| Crystal | Symmetry | Case | Theory | Remark | Result |
|---|---|---|---|---|---|
| Sn2S3Te | R-3m | - | LDA | - | ΔHf -0.37 eV/atom |
| BaSr₂Sn₃O₉ | P-3m1 | - | rigid-ion Morse (force field) | - | VRH shear modulus G 92.13 GPa; VRH Young's modulus 230.6 GPa; highest Gamma-point phonon wavenumber of the calculated cell 828.9 1/cm; VRH Poisson's ratio 0.251; speed of sound (longitudinal, polycrystalline) 6.490 km s⁻¹; polycrystalline shear wave velocity 3.740 km s⁻¹ |
| CdHgZn₂S₄ | P3m1 | neutral Hg-site vacancy, 32-atom supercell, referenced to the pure elements | GGA-PBEsol | - | E_form 2.35 eV |
| In₄Se₃S | C2/m | sheet, 2L | HSE06@PBE | - | E_vac − E_VBM 6.11 eV |
| Gd4LuSc3O12 | P-1 | - | GGA-PBE | - | ΔHf -3.47 eV/atom |
| WNb₂ | P-3m1 | Ta incorporated on the W sublattice, biaxially strained by +1% in the (0001) plane ({111} in cubic notation), substituted fraction 1/9 | GGA-PBE | - | cell length a 4.647 Å; unit-cell parameter c 2.794 Å; average nearest-neighbor distance at the 8-coordinate dopant site 2.859 Å; per-atom volume change ΔV/V0 0.370 % |
| NbWTe₂S₂ | - | sheet | r²SCAN | doubtful: it includes the strain energy of another functional's geometry | alloy formation energy referenced to the corresponding NbWS₄ and NbWTe₄ sheets 7.935 meV atom⁻¹ |
| LiInO2 | I41/amd | (110) surface, 6.1 Å film | HSE06@PBE | - | electron affinity χ 3.56 eV |